Calculated properties

[hybrid DFT (HSE06)] normal Si-Si bond close to the Si(001)/SiO2 interface in model 3, 1.6 Å into the Si from interface 1, at a site bonded to 1 O + 3 Si (remark: one site in one model): shortest distance across the site, Si-Si (charge state 0) = 2.34 Å